At the r2SCAN+rVV10 level, C14H12INTe [P-1] shows a ΔH_f of 0.00 eV per atom.
According to r²SCAN, Ac2CuAlO6 [P4/mmm] has an avg. Bader charge (Cu) of 1.42 e, an avg. Bader charge (Al) of 2.59 e, an avg. Bader charge (Ac) of 2.28 e and an avg. Bader charge (O) of -1.43 e.